Computed values

| Crystal | Space group | System | Theory | Remark | Result |
|---|---|---|---|---|---|
| Zr3N4 | Pnma, no. 62 | holes | r2SCAN + spin-orbit coupling | - | maximum power factor divided by relaxation time at 600 K with a Seebeck coefficient magnitude of at least 100 μV/K 13 ×10¹⁰ W/(m K² s) |
| Na2Ti2Sb2O | I4/mmm, no. 139 | - | r2SCAN | - | quadrupole asymmetry parameter for antimony 0.53 |
| interface of In0.125Al0.375Ga0.5N with In0.3125Al0.4375Ga0.25N grown on GaN(0001) | - | - | HSE06 + spin-orbit coupling | the electron barrier from the first layer into the second missed its lab check | CBO (In0.3125Al0.4375Ga0.25N relative to In0.125Al0.375Ga0.5N) -0.459 eV |
| HfAuZn2 | Cmcm, no. 63 | - | r2SCAN | - | magnitude of the Au quadrupole coupling constant 173 MHz; highest pure quadrupole resonance frequency of gold 94.3 MHz |
| CsAuPuTe3 | P21/m | - | r2SCAN+rVV10 | - | magnitude of the Au quadrupole coupling constant 105 MHz; highest pure quadrupole resonance frequency of gold 57.6 MHz |
| Ra2ScOsO6 | Fm-3m | 189Os Mössbauer spectrum | r2SCAN | - | nuclear quadrupole coupling constant of osmium 0.15 mm/s; Vzz at the Os nucleus 0.21 ×10²¹ V/m²; quadrupole asymmetry parameter for osmium 0.00 |
| Ba3Ge2 | P4/mbm, no. 127 | - | r2SCAN | - | electronic DOS g(EF) 0.70 per eV per atom; unrenormalized Sommerfeld coefficient γ0 8.20 mJ/(mol K²) |
| Sr3Ir4Zn4 | I-43m, no. 217 | - | r2SCAN | - | Vzz at the Ir nucleus -24.0 ×10²¹ V/m²; quadrupole asymmetry parameter for iridium 0.00 |
| YAlSe3 | Cmc21 | - | r2SCAN+rVV10 | - | rms atomic displacement of yttrium per Cartesian direction at 298 K 0.108 angstrom; rms atomic displacement of aluminum per Cartesian direction at 298 K 0.111 angstrom; rms atomic displacement of selenium per Cartesian direction at 298 K 0.113 angstrom |
| RhO | P42/mmc, no. 131 | - | r2SCAN | - | Curie–Weiss θ 39 K |
| Hf2Pt3Au | P4mm, no. 99 | 197Au Mössbauer parameters | r2SCAN | - | QS(Au) -1.97 mm/s; Vzz at the Au nucleus -18.6 ×10²¹ V/m²; quadrupole asymmetry parameter for gold 0.00 |
| Cr3Ni12Ga | P4/mmm, no. 123 | - | r2SCAN + spin-orbit coupling | - | magnetocrystalline anisotropy constant 0.054 MJ/m³; magnetocrystalline energy 0.020 meV per magnetic atom |